{"compound": "initially bare monoclinic ZrO2(-111), after adsorbing 10.5 HCl per nm²", "system": "removal of one surface atom as ZrCl4(g), 1.33 nm² cell", "method": "rev-vdW-DF2//r2SCAN+rVV10", "remark": "not checked against measurements; a rebuilt layer, which a real surface needn't reach; an upper bound", "removal energy of the most easily removed site found, with surface species providing any ligands [eV]": 2.31}
{"compound": "HF adsorbed on clean Si(100)-p(2×2) with tilted dimers, 1.7 molecules nm⁻²", "system": "removal of one surface atom as SiF2(g), 1.18 nm^2 surface supercell", "method": "rev-vdW-DF2//r2SCAN+rVV10", "remark": "not checked against measurements; an upper bound", "removal energy of the most easily removed site found, with surface species providing any ligands [eV]": 4.97}
{"compound": "platinum (111) surface, bare before adsorption, with 7.5 × 10¹⁴ H atoms/cm² adsorbed", "system": "removal of one surface atom as PtH(g), 0.80 nm^2 surface supercell", "method": "RPBE//r2SCAN+rVV10", "remark": "not checked against measurements; an upper bound; r2SCAN+rVV10's magnetism here may be an artefact", "removal energy of the most easily removed site found, with surface species providing any ligands [eV]": 4.66}
{"compound": "initially bare Si0.5Ge0.5(100), with buckled dimers (p(2×2)), after adsorbing 8.2 Br per nm²", "system": "removal of one surface atom as SiBr4(g), 1.23 nm^2 surface supercell", "method": "HSE06//r2SCAN+rVV10", "remark": "not checked against measurements; a rebuilt layer, which a real surface needn't reach; an upper bound; one random arrangement of the alloy", "removal energy of the most easily removed site found, with surface species providing any ligands [eV]": 1.20}
{"compound": "initially bare Ge(100), with buckled dimers (p(2×2)), after adsorbing 6.3 F per nm²", "system": "removal of one surface atom as GeF2(g), 1.28 nm² cell", "method": "rev-vdW-DF2//r2SCAN+rVV10", "remark": "not checked against measurements; an upper bound", "removal energy of the most easily removed site found, with surface species providing any ligands [eV]": 1.84}
{"compound": "hydroxylated anatase TiO2(001), with 4.7 terminal OH per nm², after adsorbing 6.2 HCl per nm²", "system": "removal of one surface atom as H2O(g), 1.28 nm² cell", "method": "HSE06//r2SCAN+rVV10", "remark": "not checked against measurements; an upper bound", "removal energy of the most easily removed site found, with surface species providing any ligands [eV]": 0.49}
{"compound": "hydroxylated wurtzite ZnO(0001) (5.6 bridging OH/nm²) following adsorption of 3.7 HCl/nm²", "system": "removal of one surface atom as ZnCl2(g), 1.08 nm^2 surface supercell", "method": "rev-vdW-DF2//r2SCAN+rVV10", "remark": "not checked against measurements; a rebuilt layer, which a real surface needn't reach; an upper bound; the polar slab has an unscreened field", "removal energy of the most easily removed site found, with surface species providing any ligands [eV]": 3.75}
{"compound": "copper (111) surface, bare before adsorption, with 9.1 × 10¹⁴ F atoms/cm² adsorbed", "system": "removal of one surface atom as CuF2(g), 0.66 nm^2 surface supercell", "method": "RPBE//r2SCAN+rVV10", "remark": "not checked against measurements; an upper bound", "removal energy of the most easily removed site found, with surface species providing any ligands [eV]": 1.82}
{"compound": "surface of amorphous InGaZnO₄, initially clean, with HBr adsorbed at an areal density of 7.7 nm⁻²", "system": "removal of one surface atom as H2O(g), 1.16 nm^2 surface supercell", "method": "RPBE//r2SCAN+rVV10", "remark": "not checked against measurements; a rebuilt layer, which a real surface needn't reach; an upper bound; one patch of a glass that a learned potential made", "removal energy of the most easily removed site found, with surface species providing any ligands [eV]": 1.40}
{"compound": "surface-fluorinated rutile SnO₂(110) with F in terminal (4.7 nm⁻²) and bridging (4.7 nm⁻²) sites, plus 2 F in place of each of 1.6 O atoms per nm²", "system": "removal of one surface atom as SnF4(g), 1.29 nm^2 surface supercell", "method": "RPBE//r2SCAN+rVV10", "remark": "not checked against measurements; a rebuilt layer, which a real surface needn't reach; an upper bound; sensitive to the slab's thickness", "removal energy of the most easily removed site found, with surface species providing any ligands [eV]": 0.87}
{"compound": "aluminum (111) surface, bare before adsorption, with 10.9 × 10¹⁴ Br atoms/cm² adsorbed", "system": "removal of one surface atom as AlBr3(g), 0.83 nm^2 surface supercell", "method": "RPBE//r2SCAN+rVV10", "remark": "not checked against measurements; a rebuilt layer, which a real surface needn't reach; an upper bound", "removal energy of the most easily removed site found, with surface species providing any ligands [eV]": -0.60}
{"compound": "initially bare NiSi(010), in the setting Pnma, whose b is the shortest axis, after adsorbing 7.1 F per nm²", "system": "removal of one surface atom as NiF2(g), 1.13 nm² cell", "method": "r2SCAN+rVV10", "remark": "not checked against measurements; a rebuilt layer, which a real surface needn't reach; an upper bound; the starting surface has a lower form", "removal energy of the most easily removed site found, with surface species providing any ligands [eV]": 6.51}
{"compound": "rearranged form of amorphous SiO2 with F, after adsorbing 5.5 HF per nm²", "system": "removal of one surface atom as H2O(g), 1.45 nm² cell", "method": "HSE06//r2SCAN+rVV10", "remark": "not checked against measurements; a rebuilt layer, which a real surface needn't reach; an upper bound; one patch of a glass that a learned potential made", "removal energy of the most easily removed site found, with surface species providing any ligands [eV]": 0.53}
{"compound": "initially clean α-Al₂O₃(0001) surface after adsorption of 7.3 HCl molecules per nm²", "system": "removal of one surface atom as H2O(g), 1.37 nm^2 surface supercell", "method": "RPBE//r2SCAN+rVV10", "remark": "not checked against measurements; a rebuilt layer, which a real surface needn't reach; an upper bound", "removal energy of the most easily removed site found, with surface species providing any ligands [eV]": 1.57}
{"compound": "initially clean TiN(100) with 8.4 nm⁻² of N replaced, each by 2 O", "system": "removal of one surface atom as NO(g), 0.71 nm^2 surface supercell", "method": "rev-vdW-DF2//r2SCAN+rVV10", "remark": "not checked against measurements; a rebuilt layer, which a real surface needn't reach; an upper bound", "removal energy of the most easily removed site found, with surface species providing any ligands [eV]": 9.71}
{"compound": "4H-SiC(0001), with one H on each top Si atom, after adsorbing 12.2 O per nm²", "system": "removal of one surface atom as Si(g), 0.98 nm^2 surface supercell", "method": "RPBE//r2SCAN+rVV10", "remark": "not checked against measurements; a rebuilt layer, which a real surface needn't reach; an upper bound; on the hexagonally stacked one of this polytype's two terraces", "removal energy of the most easily removed site found, with surface species providing any ligands [eV]": 11.79}